Calculated properties

We ran r2SCAN+rVV10 on the band of the rock of CH3 bonded to N (mixed with the bend of NH bonded to C and Hf; the lower in wavenumber of 2 such; one mode per cell) at the reacting site after the step O-HfCl3* + MeNH2 → O-HfCl2(NHMe)* + HCl (earlier: HfCl4 binds at O-H and loses Cl as HCl) on hydroxylated α-cristobalite SiO2(101) (single silanols, 4.9 OH/nm²) (1.6 nm² cell) (remark: the product may have lower forms) and found that its participation of the named motion in the band is 59 %. We ran r2SCAN+rVV10 on the band of the skeletal bend at C bonded to three C and Ru (mixed with the Ru-C stretch of CH bonded to two C and Ru; the 4th highest in wavenumber of 4 such; one mode per cell) at the reacting site after the step Ru(EtCp)2 → C14H17Ru* + H* (Ru(EtCp)2 dissociates at a C-H bond of an ethyl's CH3) on p(2×2)-O on Ir(111) at a quarter monolayer in fcc hollows (1.0 nm² cell) (remark: the product may have lower forms) and found that its participation of the named motion in the band is 26 %.